[DFT-PBEsol] zinc-blende AlP, B dopant on a P site, neutral, 2 unpaired electrons (remark: rough, as its electronic state depends on the k-points): smallest eigenvalue of the on-site force-constant matrix of B = 7.4 eV/Å², middle eigenvalue of the on-site force-constant matrix of B = 7.7 eV/Å², on-site force constant of B along the stiffest direction = 12.5 eV/Å²